Simulation summary

AgRhS<sub>2</sub> (space group No. 160) was studied in r2SCAN, where its weight loss as sulfur in the first decomposition step equals 5.8 %.
Within r2SCAN+rVV10, RuPS (space group P213) is found to have a weight loss as sulfur in the first decomposition step of 19.5 %.
Within r2SCAN+rVV10, YPS4 (space group P-1) is found to have a weight loss as sulfur in the first decomposition step of 32.3 %.